Calculated properties

CaCN₂ (space group R3̄m) | r2SCAN | enthalpy of formation -1.02 eV per atom; vs observed: formation enthalpy -350.6 kJ/mol (F5_1, 298 K)
GeTe₃ (space group Pmm2) | r2SCAN | enthalpy of formation 0.07 eV per atom
MnO (space group I4̄m2) | r2SCAN+rVV10 | modulus of rigidity 23 GPa | Young's modulus E 66 GPa; vs observed: MnO (Fm-3m): shear modulus 68.3 GPa (300 K); MnO (cubic, Fm-3m): Young's modulus 173 GPa (polycrystal, 293 K, isotropic average from single-crystal data)
CaLa₂SnN (space group P4/mmm) | r2SCAN | modulus of rigidity 47 GPa | Young's modulus E 114 GPa
α″-Fe₈N | r2SCAN | cell volume per atom 11.2 Å3/atom
Ca₄NH₅ (space group P3̄m1) | AFQMC on cohesion (with the RPA's size correction) | cohesive energy from auxiliary-field quantum Monte Carlo 2.95 eV per atom | relative correlation contribution to the cohesive energy 32 %
KAlTe₂ (space group I4/mcm) | r2SCAN+rVV10 | modulus of rigidity 16 GPa | Young's modulus E 39.2 GPa
Mn₈Al (space group Fmmm) | r2SCAN | cell volume per atom 14.2 Å3/atom
Mn₄O(PO₄)₂ (space group P2₁/c) | r2SCAN+U | theoretical energy band gap 2.96 eV
Ni₄Sb (space group I4/m) | r2SCAN | enthalpy of formation -0.05 eV per atom
Cu2ZnSnSe2S2 (space group Fmm2) | derived from r2SCAN and from the RPA on formation and cohesion (on r2SCAN's orbitals) | shift in formation energy E_f on going from DFT to RPA -0.035 eV per atom
Mn₂Pd₃ (space group I4/mmm) | r2SCAN | highest magnetic moment on any atom 4.09 Bohr magnetons | volume magnetization μ0M 0.00 T | Fermi-level spin polarization magnitude 0.00 % | magnetic energy difference ΔE = E_other − EFM (lowest-energy other order) -149 meV per magnetic atom; vs observed: Mn2Pd3 (phase not stated): ordered moment 4.1 μB (for Mn, neutron diffraction)
Ca₂CuZn₂P₃ (space group P6₃/mmc) | HSE06 | theoretical minimum direct band gap 1.29 eV
chalcopyrite MgSnAs₂ | r2SCAN+rVV10 | net magnetization 0.00 μ_B/atom
TeSe (space group P3121) | optB86b-vdW | theoretical energy band gap 0.17 eV; vs observed: Se0.5Te0.5 (alloy, P3121): optical gap 0.75 eV (approximate, nominal composition, optical absorption)
Rh₃Ge (space group I4/mcm) | r2SCAN | net magnetization 0.00 μ_B/atom
ordered AgI₁.₅Br₀.₅ (space group P2₁/m) | HSE06, with r2SCAN's spin-orbit correction | theoretical band-gap energy (Eg) in the PV cell 1.25 eV
GeMoO2 (space group R-3m), (0001) surface | r2SCAN | surface energy per unit area 0.76 J/m²
LiCaAs(111) slab (space group Pnma) | r2SCAN | surface energy per unit area 0.87 J/m²
MoGa₂(301) slab (space group Fddd) | r2SCAN+rVV10 | surface energy per unit area 1.87 J/m²
GeTe₂ (space group I4̄2d) | AFQMC on cohesion (with the RPA's size correction) | cohesive energy from auxiliary-field quantum Monte Carlo 2.955 eV per atom | relative correlation contribution to the cohesive energy 61 %
MgNi₃Ga₂ (space group P6₃/mmc) | r2SCAN | cell volume per atom 12.9 Å3/atom
MnGaAl (space group P4/nmm), double counting: fixed, bands: pbesol, kelvin: 600 | PBEsol+DMFT at 600 K with a fixed double counting, paramagnetic | paramagnetic DMFT band gap 0.0 eV | largest long-time local moment (z component, paramagnetic DMFT) 2.26 Bohr magnetons | max. local √⟨m_z²⟩ (DMFT) 2.79 Bohr magnetons
KLiBeH4 (space group P63) | the RPA on a reaction (on r2SCAN's orbitals, with some energies from r2SCAN) (remark: from its rivals) | RPA H₂ removal energy averaged over the entire H₂ content 1.35 eV per molecule
Rb2AsS3 (space group P21/c) | HSE06 | theoretical energy band gap 2.91 eV
K₂MgSiSe₄ (space group I4̄2m) | HSEsol | theoretical minimum direct band gap 3.70 eV | theoretical band gap in the presence of spin-orbit coupling 3.69 eV | mass per unit volume 3.59 g cm⁻³ | energy above the convex hull of competing phases 6 meV per atom
anorpiment (As₂S₃) (space group P1̄) | r2SCAN+rVV10 | net magnetization 0.00 μ_B/atom
ZrMn₆Ga₂Sn₄ (space group P6/mmm) | r2SCAN | enthalpy of formation -0.19 eV per atom
LaYO₃ (space group Ibca) | G0W0 from r2SCAN, before the exciton | theoretical G0W0 band gap without excitonic effects 5.76 eV
anti-K2NiF4-type Sr₄Sb₂O | r2SCAN+rVV10 | enthalpy of formation -1.84 eV per atom
LaRhTe (space group F-43m) | derived from the RPA on a second structure type (on r2SCAN's orbitals) | abs(ΔE_RPA) vs. the ZrBeSi-type phase 6 meV per atom
MnFeAl (space group P6₃/mmc), double counting: fixed, bands: r2scan, kelvin: 600 | r2SCAN+DMFT at 600 K with a fixed double counting | smaller of the magnetic-ion shares of the valence and conduction band edge states in DMFT, taken as 0 when no gap exists or a wide band sets it 0.00 %